Computed values

Q: What does PBE give for AuBaLiSb2 in P4/nmm?
A: The crystal density is 7.29 g/cc, the energy above the lowest-energy combination of other phases is 65 meV/atom, the crystal binding energy relative to isolated atoms is 3.06 eV/atom and the density of states at the Fermi level is 0.38 per eV per atom.

Q: What does r²SCAN give for Ba3Mg4Cu11 in P-3m1?
A: The crystal density is 4.74 g/cc, the energy above the lowest-energy combination of other phases is 30 meV/atom, the crystal binding energy relative to isolated atoms is 3.17 eV/atom and the density of states at the Fermi level is 0.53 per eV per atom.

Q: What does vdW-DF-cx give for Ge2Sb2Te3Se2 in P-3m1?
A: The crystal density is 6.28 g/cc.

Task: estimate the r²SCAN+rVV10 result for Cs2Hg3Se4 in C222.
Answer: crystal density 6.86 g/cc, energy above the lowest-energy combination of other phases 71 meV/atom and crystal binding energy relative to isolated atoms 2.30 eV/atom
Measurements on Cs2Hg3Se4 (orthorhombic) find a density of 6.83 g/cm³ (X-ray density, X-ray diffraction).

Q: What does r²SCAN+rVV10 give for BiBaCs in P6_3/mmc?
A: The crystal density is 6.15 g/cc and the crystal binding energy relative to isolated atoms is 2.79 eV/atom.

Task: estimate the PBEsol result for HfFeSi in Pnma.
Answer: crystal density 10.28 g/cc and density of states at the Fermi level 0.37 per eV per atom

Task: estimate the r²SCAN result for NaGa4 in I4/mmm.
Answer: crystal density 5.12 g/cc, energy above the lowest-energy combination of other phases -33 meV/atom, crystal binding energy relative to isolated atoms 2.67 eV/atom and density of states at the Fermi level 0.18 per eV per atom

Q: What does r²SCAN+rVV10 give for VAuO3 in C2/m?
A: The crystal density is 6.97 g/cc, the energy above the lowest-energy combination of other phases is 100 meV/atom and the crystal binding energy relative to isolated atoms is 5.14 eV/atom.

Task: estimate the r²SCAN result for GaLuF6 in R-3.
Answer: crystal density 5.12 g/cc, energy above the lowest-energy combination of other phases 27 meV/atom and crystal binding energy relative to isolated atoms 5.18 eV/atom

Task: estimate the r²SCAN result for BaS2 in I4/mcm.
Answer: crystal density 4.02 g/cc, energy above the lowest-energy combination of other phases 31 meV/atom and crystal binding energy relative to isolated atoms 4.29 eV/atom
As measured, BaS2 (YbS2 type, C2/c) has a density of 3.84 g/cm³ (single crystal, X-ray density, X-ray diffraction).

Q: What does r²SCAN+rVV10 give for AlReSi in I4mm?
A: The crystal density is 9.98 g/cc and the crystal binding energy relative to isolated atoms is 5.97 eV/atom.

Q: What does r²SCAN give for TiTl2O3 in Cmcm?
A: The crystal density is 8.22 g/cc, the energy above the lowest-energy combination of other phases is 76 meV/atom and the crystal binding energy relative to isolated atoms is 4.90 eV/atom.